DFT results

dissociation of adsorbed CH2 into adsorbed CH and H on Mo/Si-terminated tetragonal MoSi2(110) / rev-vdW-DF2 (remark: this method missed its lab check) / barrier height from the adsorbed reactant to the transition state 0.17 eV
the reaction CCHCHC* → 2 CHC* on N/Ti-terminated TiN(100) / r2SCAN+rVV10//rev-vdW-DF2 (remark: the same calculation in rev-vdW-DF2 missed its lab check; a much lower path may exist) / barrier height from the adsorbed reactant to the transition state 1.99 eV
the reaction SiF2I2* → SiFI2* + F* on Si-terminated PtSi(011) (axes b < a < c) / RPBE//rev-vdW-DF2 (remark: a lower path, on which other bonds change too, may exist; further bonds break past the saddle; the reactant is unbound in this method, so this means little) / barrier height from the adsorbed reactant to the transition state 0.79 eV
reaction CHOH* → CH* + OH* on Al-terminated γ-TiAl(110) / RPBE//rev-vdW-DF2 / barrier height from the adsorbed reactant to the transition state 0.02 eV
the reaction Ta(NH3)F5* → Ta(NH2)(HF)F4* on N-terminated ε-TaN(10-11) / RPBE//rev-vdW-DF2 (remark: the barrier may be far too high, as the path may not begin at the reactant's lowest pose; only an estimate, as no saddle converged) / barrier height from the adsorbed reactant to the transition state 2.52 eV
reaction Ru(PhEt)(chd)* → Ru(cyclo[C(CHCH3)CHCHCHCHCH])(chd)* + H* on Ru(0001) precovered with 7.5 NH per nm², 1.59 nm² cell, PhEt: ethylbenzene, chd: 1,3-cyclohexadiene / RPBE//rev-vdW-DF2 (remark: the reactant is unbound in this method, so this means little) / barrier height from the adsorbed reactant to the transition state 2.17 eV
splitting of CH3CCHCC* into co-products CH3CCH* and C2* on the (321) face of molybdenum / optB88-vdW//rev-vdW-DF2 (remark: the same calculation in rev-vdW-DF2 missed its lab check; the barrier may be far too high, as the path may not begin at the reactant's lowest pose) / barrier height from the adsorbed reactant to the transition state 0.84 eV
the reaction SiCl3N(C(CH3)(NCH3))(CH3)* → SiCl2N(C(CH3)(NCH3))(CH3)* + Cl* on Ni-terminated δ-Ni2Si(100) (axes b < a < c) / r2SCAN+rVV10//rev-vdW-DF2 (remark: the same calculation in rev-vdW-DF2 missed its lab check; a lower, chelated state may have been missed; DFT didn't follow the whole path) / barrier height from the adsorbed reactant to the transition state 0.32 eV
elementary step RuCl(CO)2* → Ru(CO)2* + Cl* on the Ru/Si-terminated (110) surface of RuSi in the CsCl structure type / optB88-vdW//rev-vdW-DF2 (remark: the same calculation in rev-vdW-DF2 missed its lab check; the saddle is mainly another motion than the bond's breaking) / barrier height from the adsorbed reactant to the transition state 0.33 eV
SiCl2I2(ads) → SiCl2I(ads) + I(ads) on NiSi(111) with mixed Ni/Si termination / r2SCAN+rVV10//rev-vdW-DF2 (remark: the same calculation in rev-vdW-DF2 missed its lab check) / barrier height from the adsorbed reactant to the transition state 0.21 eV / transition-state level on the energy profile, with the gas-phase reactant as zero -0.52 eV
B–O bond scission of BO* to B* + O* over the Al/Rh termination of RhAl(110) / RPBE//rev-vdW-DF2 / barrier height from the adsorbed reactant to the transition state 2.12 eV
SiF2N(CH3)2(a) → SiFN(CH3)2(a) + F(a) on the Si-terminated (10-12) face of NbSi2 / optB88-vdW//rev-vdW-DF2 (remark: the same calculation in rev-vdW-DF2 missed its lab check) / barrier height from the adsorbed reactant to the transition state 1.14 eV